{"compound": "trigonal BaSr2O3", "space_group": "P-3m1, no. 164", "method": "r2SCAN+D3(BJ)", "remark": "doubtful", "hole effective mass (harmonic mean over directions) [m_0]": 1.151}
{"compound": "monoclinic NaSr2LaSe4", "space_group": "P2/m, no. 10", "method": "LDA", "hole effective mass (harmonic mean over directions) [m_0]": 0.636}